DFT results

Within DFT-PBEsol, the (101) surface plane of Al1 Co1 Fe4 (No. 123) (10.7 Å thick film) is found to have a net magnetic moment of 1.80 μB/atom.

Co1 Cu1 Hf2 (No. 123) was studied in MS-PBEl, where its net magnetic moment equals 0.15 μB/atom.

The (001) surface plane of Ag1 In1 Ti1 (No. 12) (9.6 Å thick film) was studied in DFT-r2SCAN (remark: doubtful: a label or description may not fit the structure that was computed), where its net magnetic moment equals 0.48 μB/atom.

The (100) surface plane of chromium(III) phosphide (CrP) (No. 109) (9.0 Å thick film) was studied in DFT-PBEsol (remark: doubtful), where its net magnetic moment equals 0.10 μB/atom.

Within DFT-r2SCAN, a (010) thin film of Ni5 Si1 (≈11-Å-thick layer) is found to have a net magnetic moment of 0.34 μB/atom.

Within DFT-r2SCAN, Cr3Pt5 (Cmmm) is found to have a net magnetic moment of 1.28 μB/atom.

As1 P1 U1 (No. 129) was studied in DFT-PBEsol, where its net magnetic moment equals 0.41 μB/atom.

Within DFT-HSE06, Cu1 Ni5 (No. 123) (remark: doubtful: the cells may be in different spin or electronic states, so their differences needn't come from the stated change) is found to have a net magnetic moment of 0.63 μB/atom.

Within DFT-r2SCAN, MgFeO2 (P4/mmm) is found to have a net magnetic moment of 1.00 μB/atom.

Within DFT-PBEsol, IrPdCo2Si2 (P4mm) is found to have a net magnetic moment of 0.13 μB/atom.

The (100) surface plane of Au1 Fe1 Zn1 (No. 129) (11.8 Å thick film) was studied in DFT-PBEsol, where its net magnetic moment equals 0.78 μB/atom.

Within DFT (LDA), the (110) surface plane of Fe1 Zn2 (No. 139) (9.1 Å thick film) is found to have a net magnetic moment of 0.80 μB/atom.

Within HISS, the (101) surface plane of tetragonal gadolinium orthoniobate (4.7 Å thick film) is found to have a net magnetic moment of 1.17 μB/atom.

Within DFT-r2SCAN, the (10-10) surface plane of Cr1 Hf1 P1 (No. 189) (17.0 Å thick film) is found to have a net magnetic moment of 0.25 μB/atom.

Within DFT-HSE06, the (010) surface plane of Co4 Ga3 Hf2 (No. 12) (8.6 Å thick film) is found to have a net magnetic moment of 0.49 μB/atom.

Within DFT-PBEsol, Co3 Fe1 Ga2 (No. 123) is found to have a net magnetic moment of 0.86 μB/atom.